DFT results

Crystal	Case	Theory	Remark	Result
Zn2SnO4 (P4122) with Hf on 12.5% of the Sn sites (1.5×10²¹ cm⁻³)	periodic array of neutral dopants, at the undoped r2SCAN lattice, no spin-orbit coupling	LAK on r²SCAN geometries	not checked against measurements	doped-to-undoped conduction band velocity ratio at the filling level for one electron per dopant, corrected for supercell band folding 0.99; spectral weight of the unfolded conduction band at the level corresponding to one electron per dopant 96 %; Hf-derived fraction of the conduction band (CB) at the nominal Fermi level for one electron per impurity 0.8 %; contribution of the replaced host atom to the conduction band before doping, at the Fermi level for one electron per dopant 2.8 %
R3m phase of InGaZnO4 with silicon impurities occupying 4% of the gallium lattice sites (4.9×10²⁰ per cm³)	crystal with Ga and Zn in separate layers, periodic array of neutral dopants, at the undoped r2SCAN lattice, no spin-orbit coupling	r²SCAN	not checked against measurements	band velocity at EF normalised to the undoped value after correction for band folding by the dopant array 1; Bloch character of the unfolded band at the Fermi energy 99 %; fraction of the band's weight on silicon at the Fermi surface 0.4 %; fraction of the band on the replaced host atom prior to doping, at the Fermi surface 0.6 %
cubic BN (F-43m) with a 6.25% Sn fraction on the B sublattice (5.3×10²¹ cm⁻³)	periodic array of neutral dopants, at the undoped r2SCAN lattice, no spin-orbit coupling	LAK on r²SCAN geometries	not checked against measurements	band velocity at EF normalised to the undoped value after correction for band folding by the dopant array 0.83; Bloch character of the unfolded band at the Fermi energy 71 %; fraction of the band's weight on tin at the Fermi surface 18 %; fraction of the band on the replaced host atom prior to doping, at the Fermi surface 4.2 %
γ-InSe (R3m) with Zn on 3.12% of the In sites (5.3×10²⁰ cm⁻³)	bulk layered crystal, periodic array of neutral dopants, site beside 3 Se and 1 In (in its layer's lower half, along z), at the undoped r2SCAN+rVV10 lattice, site symmetry 3m, no spin-orbit coupling	r²SCAN on r²SCAN+rVV10 geometries	not checked against measurements; another form is close in energy, and other methods may prefer it	band velocity at EF normalised to the undoped value after correction for band folding by the dopant array 0.98; Bloch character of the unfolded band at the Fermi energy 80 %; fraction of the band's weight on zinc at the Fermi surface 3.5 %; fraction of the band on the replaced host atom prior to doping, at the Fermi surface 0.9 %
InAlP2 (P-4m2) with Cd on 12.5% of the Al sites (1.4×10²¹ cm⁻³)	ordered alloy, periodic array of neutral dopants, at the undoped r2SCAN lattice, no spin-orbit coupling	LAK on r²SCAN geometries	not checked against measurements; the band is ill-defined at some k-points; the mass is rough, as the band is strongly mixed	band velocity at EF normalised to the undoped value after correction for band folding by the dopant array 1.02
2H-WS2 (P63/mmc) substitutionally doped with nitrogen to 3.7×10²⁰ cm⁻³ (1% of the sulfur sites)	bulk layered crystal, periodic array of neutral dopants, at the undoped r2SCAN+rVV10 lattice, no spin-orbit coupling	r²SCAN on r²SCAN+rVV10 geometries	not checked against measurements; the mass is rough, as the band is strongly mixed	band velocity at EF normalised to the undoped value after correction for band folding by the dopant array 0.82
R3m phase of InGaZnO4 with boron impurities occupying 6.25% of the zinc lattice sites (7.7×10²⁰ per cm³)	crystal with Ga and Zn in separate layers, periodic array of neutral dopants, at the undoped r2SCAN lattice, site symmetry m, no spin-orbit coupling	TASK on r²SCAN geometries	not checked against measurements; another form is close in energy, and other methods may prefer it	band velocity at EF normalised to the undoped value after correction for band folding by the dopant array 0.99; Bloch character of the unfolded band at the Fermi energy 96 %; fraction of the band's weight on boron at the Fermi surface 0.2 %; fraction of the band on the replaced host atom prior to doping, at the Fermi surface 0.5 %
heavily magnesium-doped 3C-SiC (F-43m, doping concentration 1.5×10²¹ cm⁻³, 3.12% C-site substitution)	periodic array of neutral dopants, at the undoped r2SCAN lattice, site symmetry 3m, no spin-orbit coupling	r²SCAN	not checked against measurements; another form is close in energy, and other methods may prefer it	band velocity ratio to the undoped crystal, valence band, unfolded from the dopant superlattice, at the one-hole-per-dopant level 0.93; percentage of spectral weight left in the unfolded valence band at the level reached if each dopant contributed one hole 71 %; Mg character of the VB at the one-hole-per-dopant Fermi level 0.2 %; fraction of undoped valence-band states on the atom that the dopant replaces, at EF for one hole per dopant 2.3 %
Br:CdS in the wurtzite (P6₃mc) phase at [Br] = 1.2×10²¹ cm⁻³ (6.25% of the S sites)	periodic array of neutral dopants, at the undoped r2SCAN+rVV10 lattice, no spin-orbit coupling	LAK on r²SCAN geometries	not checked against measurements	band velocity at EF normalised to the undoped value after correction for band folding by the dopant array 0.98; Bloch character of the unfolded band at the Fermi energy 96 %; fraction of the band's weight on bromine at the Fermi surface 3.2 %; fraction of the band on the replaced host atom prior to doping, at the Fermi surface 3.3 %
2H-MoTe2 (P63/mmc) with Sb on 6.25% of the Te sites (1.6×10²¹ cm⁻³)	bulk layered crystal, periodic array of neutral dopants, at the undoped r2SCAN+rVV10 lattice, no spin-orbit coupling	LAK on r²SCAN+rVV10 geometries	not checked against measurements; its carriers are neither clearly free nor bound	band velocity ratio to the undoped crystal, valence band, unfolded from the dopant superlattice, at the one-hole-per-dopant level 0.82; percentage of spectral weight left in the unfolded valence band at the level reached if each dopant contributed one hole 55 %; Sb character of the VB at the one-hole-per-dopant Fermi level 8.2 %; fraction of undoped valence-band states on the atom that the dopant replaces, at EF for one hole per dopant 1.2 %
MgZnO2 (Pmc21) with 12.5% of the Mg sites occupied by Nb (2.6×10²¹ cm⁻³)	ordered alloy, periodic array of neutral dopants, at the undoped r2SCAN lattice, no spin-orbit coupling	TASK on r²SCAN geometries	not checked against measurements	band velocity at EF normalised to the undoped value after correction for band folding by the dopant array 0.98; Bloch character of the unfolded band at the Fermi energy 95 %; fraction of the band's weight on niobium at the Fermi surface 3.7 %; fraction of the band on the replaced host atom prior to doping, at the Fermi surface 0.8 %
GaAlAs2 (space group P-4m2) with 12.5% of the Al atoms replaced by Zn (1.4×10²¹ cm⁻³)	ordered alloy, periodic array of neutral dopants, at the undoped r2SCAN lattice, no spin-orbit coupling	TASK on r²SCAN geometries	not checked against measurements	band velocity at EF normalised to the undoped value after correction for band folding by the dopant array 1.01; Bloch character of the unfolded band at the Fermi energy 79 %; fraction of the band's weight on zinc at the Fermi surface 5.5 %; fraction of the band on the replaced host atom prior to doping, at the Fermi surface 1.0 %
GaAlAs2 (P-4m2) with Si on 1.56% of the As sites (3.4×10²⁰ cm⁻³)	ordered alloy, periodic array of neutral dopants, at the undoped r2SCAN lattice, no spin-orbit coupling	LAK on r²SCAN geometries	not checked against measurements	band velocity at EF normalised to the undoped value after correction for band folding by the dopant array 0.93; Bloch character of the unfolded band at the Fermi energy 82 %; fraction of the band's weight on silicon at the Fermi surface 5.7 %; fraction of the band on the replaced host atom prior to doping, at the Fermi surface 1.2 %
InAlP2 (space group P-4m2) with 12.5% of the In atoms replaced by Si (1.4×10²¹ cm⁻³)	ordered alloy, periodic array of neutral dopants, at the undoped r2SCAN lattice, no spin-orbit coupling	r²SCAN	not checked against measurements	band velocity at EF normalised to the undoped value after correction for band folding by the dopant array 0.99; Bloch character of the unfolded band at the Fermi energy 84 %; fraction of the band's weight on silicon at the Fermi surface 8.2 %; fraction of the band on the replaced host atom prior to doping, at the Fermi surface 5.8 %
bulk AlAs (F-43m) in which 1.56% of the arsenic sites are occupied by selenium (impurity density 3.4×10²⁰ cm⁻³)	periodic array of neutral dopants, at the undoped r2SCAN lattice, no spin-orbit coupling	r²SCAN	not checked against measurements	band velocity at EF normalised to the undoped value after correction for band folding by the dopant array 1; Bloch character of the unfolded band at the Fermi energy 96 %; fraction of the band's weight on selenium at the Fermi surface 2.0 %; fraction of the band on the replaced host atom prior to doping, at the Fermi surface 0.7 %
GaP (F-43m) with a substitutional magnesium concentration of 1.5×10²¹ cm⁻³ (6.25% of the gallium sublattice)	periodic array of neutral dopants, at the undoped r2SCAN lattice, no spin-orbit coupling	TASK on r²SCAN geometries	not checked against measurements	band velocity at EF normalised to the undoped value after correction for band folding by the dopant array 0.90; Bloch character of the unfolded band at the Fermi energy 84 %; fraction of the band's weight on magnesium at the Fermi surface 1.1 %; fraction of the band on the replaced host atom prior to doping, at the Fermi surface 1.7 %
GaP (F-43m) with a substitutional selenium concentration of 1.5×10²¹ cm⁻³ (6.25% of the phosphorus sublattice)	periodic array of neutral dopants, at the undoped r2SCAN lattice, no spin-orbit coupling	LAK on r²SCAN geometries	not checked against measurements	band velocity at EF normalised to the undoped value after correction for band folding by the dopant array 1; Bloch character of the unfolded band at the Fermi energy 91 %; fraction of the band's weight on selenium at the Fermi surface 4.3 %; fraction of the band on the replaced host atom prior to doping, at the Fermi surface 2.5 %
2H-MoSe2 (P63/mmc) substitutionally doped with germanium to 6.7×10²⁰ cm⁻³ (2.08% of the selenium sites)	bulk layered crystal, periodic array of neutral dopants, at the undoped r2SCAN+rVV10 lattice, no spin-orbit coupling	r²SCAN on r²SCAN+rVV10 geometries	not checked against measurements	band velocity ratio to the undoped crystal, valence band, unfolded from the dopant superlattice, at the one-hole-per-dopant level 0.79; percentage of spectral weight left in the unfolded valence band at the level reached if each dopant contributed one hole 69 %; Ge character of the VB at the one-hole-per-dopant Fermi level 2.3 %; fraction of undoped valence-band states on the atom that the dopant replaces, at EF for one hole per dopant 0.5 %
Si3Ge (P-4m2) with a substitutional In concentration of 3.8×10²⁰/cm³ (3.12% of Ge lattice sites)	ordered alloy, periodic array of neutral dopants, at the undoped r2SCAN lattice, no spin-orbit coupling	HSE06 on r²SCAN geometries	not checked against measurements	band velocity at EF normalised to the undoped value after correction for band folding by the dopant array 0.94; Bloch character of the unfolded band at the Fermi energy 75 %; fraction of the band's weight on indium at the Fermi surface 7.3 %; fraction of the band on the replaced host atom prior to doping, at the Fermi surface 1.1 %
bulk InP (F-43m) in which 1.56% of the indium sites are occupied by calcium (impurity density 3.1×10²⁰ cm⁻³)	periodic array of neutral dopants, at the undoped r2SCAN+rVV10 lattice, no spin-orbit coupling	TASK on r²SCAN geometries	not checked against measurements	band velocity at EF normalised to the undoped value after correction for band folding by the dopant array 0.85; Bloch character of the unfolded band at the Fermi energy 89 %; fraction of the band's weight on calcium at the Fermi surface 1.5 %; fraction of the band on the replaced host atom prior to doping, at the Fermi surface 0.4 %
bulk AlAs (F-43m) in which 1.56% of the aluminum sites are occupied by zinc (impurity density 3.4×10²⁰ cm⁻³)	periodic array of neutral dopants, at the undoped r2SCAN lattice, no spin-orbit coupling	r²SCAN	not checked against measurements	band velocity at EF normalised to the undoped value after correction for band folding by the dopant array 0.93; Bloch character of the unfolded band at the Fermi energy 82 %; fraction of the band's weight on zinc at the Fermi surface 3.3 %; fraction of the band on the replaced host atom prior to doping, at the Fermi surface 0.3 %
GaAlAs2 (P-4m2) with a substitutional Mg concentration of 6.8×10²⁰/cm³ (6.25% of Al lattice sites)	ordered alloy, periodic array of neutral dopants, at the undoped r2SCAN lattice, no spin-orbit coupling	TASK on r²SCAN geometries	not checked against measurements	band velocity at EF normalised to the undoped value after correction for band folding by the dopant array 0.95; Bloch character of the unfolded band at the Fermi energy 93 %; fraction of the band's weight on magnesium at the Fermi surface 0.6 %; fraction of the band on the replaced host atom prior to doping, at the Fermi surface 0.5 %
Al-doped GaN (P63mc, 6.25% of Ga sites substituted, 2.7×10²¹ cm⁻³)	periodic array of neutral dopants, at the undoped r2SCAN lattice, no spin-orbit coupling	LAK on r²SCAN geometries	not checked against measurements	doped-to-undoped conduction band velocity ratio at the filling level for one electron per dopant, corrected for supercell band folding 0.99; spectral weight of the unfolded conduction band at the level corresponding to one electron per dopant 99 %; Al-derived fraction of the conduction band (CB) at the nominal Fermi level for one electron per impurity 0.8 %; contribution of the replaced host atom to the conduction band before doping, at the Fermi level for one electron per dopant 2.3 %
Cl_S-doped wurtzite CdS (P63mc, 2.78% of S sites, 5.5×10²⁰ cm⁻³)	periodic array of neutral dopants, at the undoped r2SCAN+rVV10 lattice, no spin-orbit coupling	HSE06 on r²SCAN geometries	not checked against measurements	band velocity at EF normalised to the undoped value after correction for band folding by the dopant array 1; Bloch character of the unfolded band at the Fermi energy 98 %; fraction of the band's weight on chlorine at the Fermi surface 1.4 %; fraction of the band on the replaced host atom prior to doping, at the Fermi surface 1.5 %